First-principles data

| crystal | system | theory | remark | result |
|---|---|---|---|---|
| gaseous SnCl3(OtBu) | name: (tert-butoxo)trichlorotin | ωB97M-V//ωB97X-D3(BJ) | - | change in the anion's energy on relaxing from the neutral's geometry -1.30 eV |
| gas-phase oxidative addition WCp2 + H2 → WH2Cp2 | - | ωB97M-V//ωB97X-D3(BJ) | this method missed its lab check on activation energies; strong spin-orbit coupling is left out | activation enthalpy at 298 K (from separated reactants, triplet path) 73.2 kJ/mol |